r²SCAN gives a (0 0 1)-oriented surface of Ba2AuO4 (I4/mmm) (19.3-Å-thick slab) a mean distance to the nearest neighbour of 2.235 Å, a distance between the film's outermost nuclei of 17.10 Å and a shortest distance between two atoms of 2.031 Å.
r²SCAN+SOC gives an I dopant on a S site (site 3 of 8) in NbSn3S8 (P3m1) (1 in every 24 substituted) a density of states within about 0.4 eV of the Fermi level of 0.284 states/eV per atom.
HSE predicts that a neutral P vacancy in LaCo2BP (I4mm) (25-atom cell, from the pure elements) (remark: doubtful: it includes the strain energy of another functional's geometry) has a formation energy of 4.06 eV.
DFT-LDA predicts that Co2Al3 (I4/mmm) (remark: doubtful: it includes the strain energy of another functional's geometry) has a formation energy of -0.50 eV/atom.